Calculated properties

rock salt magnesium oxide, Li-H pair (Li_Mg–H_i), charge -1, spin 1/2, about C3v symmetry, nucleus: Mg with 6 O at 1.98 to 2.12 Å, 3.62 Å from the atom with the most spin, mean of 3 alike / PBEsol on HSE06 geometries (remark: this charge is never the stable one; the isotropic part lacks core polarization) / isotropic HFCC of magnesium-25: -4.16 MHz / anisotropic ²⁵Mg hyperfine coupling constant b (A∥ = a + 2b): -0.34 MHz